formula & space group & method & DMC lowering of the cohesive energy [eV per atom] \\
\hline
chlorine trifluoride & Imm2 & derived from diffusion Monte Carlo on cohesion (with LDA's fixed nodes, against r²SCAN+rVV10) & 0.28 \\
As2TeSe2 & R3m & derived from diffusion Monte Carlo on cohesion (with LDA's fixed nodes, against r²SCAN+rVV10) & 0.23 \\